First-principles data

LDA predicts that the (11-20) surface plane of ordered PdSe0.5Te0.5 (P-6m2) (6.1 Å film) has a DOS near E_F (about ±0.2 eV) of 0.504 states/eV per atom. LDA gives the (11-20) surface plane of ordered ZnS0.75Se0.25 (P3m1) (9.5 Å film) a specific surface energy of 0.5 J/m2. LAK predicts that Zr3TiCo4Sb4 (P-43m) has a directionally averaged hole effective mass (harmonic mean) of 1.262 m₀. PBE predicts that the (010) surface plane of IrPtGe2 (Pmc21) (18.8 Å film) has a mean distance to the closest neighbouring atom of 2.474 Å, a slab thickness between the outermost nuclei of 17.37 Å and a minimum interatomic distance of 2.432 Å. MEAM (force field) predicts that Si5C3 (P-43m) has an alloy formation energy referenced to the Fd-3m phases of carbon and silicon of 50.33 meV/atom. r²SCAN+D3(BJ)-ATM gives a sheet of NbSe2 (P63/mmc) (3 layers) a DOS near E_F (about ±0.2 eV) of 0.885 states/eV per atom. PBEsol predicts that Si_In in blue gold (AuIn2) (1 in 16) has a ΔE_sub of 0.8 eV. PBEsol predicts that BaSrSi2N4 (Cmc21) has a conduction-band effective mass of 0.43 m₀.